With transition-state theory on rev-vdW-DF2//r²SCAN+rVV10 (no better than guessing on published processes), we obtain for the initial uptake of MoCl5 after the inhibitor tris(dimethylamino)(methyl)silane (100 Pa; a full layer wherever it stays) on W(110) (bare) against a-Si3N4 terminated by NH2 at 4.3 per nm² and NH at 4.3 per nm² (p_precursor = 10 Pa) (remark: this method missed its lab check on sticking probabilities; first steps on ideal surfaces, not a film's selectivity; one patch of a glass that a learned potential made; the slab has a lower form; this approach missed its lab check on selectivity; uptake on Si3N4 may be too high; uptake on W(110) may be too high) a log10 of the uptake rate on W(110) over that on Si3N4 (250 °C) of 0.0 and a log10 of the uptake rate on W(110) over that on Si3N4 (400 °C) of 0.5.